Computed values

Task: estimate the r2SCAN+rVV10 result for a vacuum-separated Hf0.5Zr0.5O2 (111) slab containing 5 cation layers and constructed from the monoclinic structure (space group P21/c) (Hf and Zr on alternating planes, each surface covered with 3 HCl per 49 Å² cell) (remark: not checked against measurements).
Answer: mean bond length of OH bound to 2 cations (at the surface) 2.11 Å, mean Bader charge of OH bound to 2 cations (at the surface) -0.68 e, mean bond length of OH bound to 3 cations (at the surface) 2.20 Å and mean Bader charge of OH bound to 3 cations (at the surface) -0.67 e